Crystal & Space group & Functional & Density of states N(E) averaged over approximately E_F ± 0.2 eV [states/eV per atom] \\
\hline
CuAsTe & P-3m1 & WC & 0.341 \\